Formula & Space group & Case & Method & Remark & Result \\
\hline
orthorhombic TiAs2 & Pnma, #62 & point defect H_{i} & r²SCAN & in a cell of 24 atoms & binding energy (BE) of one additional H atom -1.02 eV; lattice volume expansion due to a single hydrogen interstitial 5.9 Å^3 \\
cubic LiSc3Pd2 & Fd-3m, #227 & point defect H_{i} & r²SCAN & - & binding energy (BE) of one additional H atom 0.78 eV; lattice volume expansion due to a single hydrogen interstitial -0.6 Å^3; net spin moment change of the simulation cell after inserting one hydrogen atom 0.00 μ_B \\
BiInSn6Te8 & P4/mmm & interstitial H & r²SCAN & - & binding energy (BE) of one additional H atom -0.84 eV; lattice volume expansion due to a single hydrogen interstitial 35.8 Å^3; net spin moment change of the simulation cell after inserting one hydrogen atom 0.00 μ_B \\
tetragonal Ni4Rh & I4/m, #87 & point defect H_{i} & r²SCAN & in a cell of 15 atoms & binding energy (BE) of one additional H atom -0.19 eV; lattice volume expansion due to a single hydrogen interstitial 2.2 Å^3 \\
ZrGe2 & Cmcm & interstitial H & r²SCAN & - & binding energy (BE) of one additional H atom -1.06 eV; lattice volume expansion due to a single hydrogen interstitial 5.0 Å^3; net spin moment change of the simulation cell after inserting one hydrogen atom 0.00 μ_B \\
orthorhombic Zr7In3N2 & Cmmm, #65 & point defect H_{i} & r²SCAN & - & binding energy (BE) of one additional H atom 0.12 eV; lattice volume expansion due to a single hydrogen interstitial 2.0 Å^3; net spin moment change of the simulation cell after inserting one hydrogen atom 0.00 μ_B \\
trigonal Ta2N & P-31m, #162 & point defect H_{i} & r²SCAN & - & binding energy (BE) of one additional H atom -0.28 eV; lattice volume expansion due to a single hydrogen interstitial 0.9 Å^3; net spin moment change of the simulation cell after inserting one hydrogen atom 0.00 μ_B \\
hexagonal InTi4N3 & P63/mmc, #194 & point defect H_{i} & r²SCAN & - & binding energy (BE) of one additional H atom -0.31 eV; lattice volume expansion due to a single hydrogen interstitial 2.9 Å^3; net spin moment change of the simulation cell after inserting one hydrogen atom 0.00 μ_B \\
orthorhombic CoB & Pnma, #62 & point defect H_{i} & r²SCAN & - & binding energy (BE) of one additional H atom -1.25 eV; lattice volume expansion due to a single hydrogen interstitial 2.6 Å^3; net spin moment change of the simulation cell after inserting one hydrogen atom 0.00 μ_B \\
cubic BaHf2Al20 & Fd-3m, #227 & point defect H_{i} & r²SCAN & - & binding energy (BE) of one additional H atom -0.13 eV; lattice volume expansion due to a single hydrogen interstitial 4.6 Å^3; net spin moment change of the simulation cell after inserting one hydrogen atom 0.00 μ_B \\
tetragonal Sc2HfPd2Sn & I41/amd, #141 & point defect H_{i} & r²SCAN & - & binding energy (BE) of one additional H atom 0.81 eV; lattice volume expansion due to a single hydrogen interstitial 0.3 Å^3; net spin moment change of the simulation cell after inserting one hydrogen atom 0.00 μ_B \\
hexagonal Ta2GaN & P63/mmc, #194 & point defect H_{i} & r²SCAN & - & binding energy (BE) of one additional H atom -0.63 eV; lattice volume expansion due to a single hydrogen interstitial 2.4 Å^3; net spin moment change of the simulation cell after inserting one hydrogen atom 0.00 μ_B \\
tetragonal Zr2GaSb3 & P-4m2, #115 & point defect H_{i} & r²SCAN & - & binding energy (BE) of one additional H atom 0.15 eV; lattice volume expansion due to a single hydrogen interstitial 3.0 Å^3; net spin moment change of the simulation cell after inserting one hydrogen atom 0.00 μ_B \\
monoclinic TaMo5N9 & Cm, #8 & point defect H_{i} & r²SCAN & in a cell of 30 atoms & binding energy (BE) of one additional H atom 1.13 eV; lattice volume expansion due to a single hydrogen interstitial 1.2 Å^3 \\
cubic LaPt4In & F-43m, #216 & point defect H_{i} & r²SCAN & - & binding energy (BE) of one additional H atom -0.42 eV; lattice volume expansion due to a single hydrogen interstitial 4.8 Å^3; net spin moment change of the simulation cell after inserting one hydrogen atom 0.00 μ_B \\
monoclinic MgGa2SnN4 & Pc, #7 & point defect H_{i} & r²SCAN & - & binding energy (BE) of one additional H atom -1.73 eV; lattice volume expansion due to a single hydrogen interstitial 7.6 Å^3; net spin moment change of the simulation cell after inserting one hydrogen atom 0.96 μ_B \\